DFT results

Calculations on a (11-22) slab of NaNiIO6 [P312, no. 149] with band alignment (HSE06, as a correction to r2SCAN+U+rVV10) yield a barrier for electrons from InP by HSE06 at the most stable face of -1.29 eV and a barrier for holes from InP by HSE06 at the most stable face of 3.05 eV.
Calculations on a (001) slab of LaCoN3 [C2/m, no. 12] with band alignment (HSE06, as a correction to r2SCAN+rVV10) (remark: about 1.4 eV more on a face of like energy) yield a barrier for electrons from InP by HSE06 at the most stable face of 0.58 eV.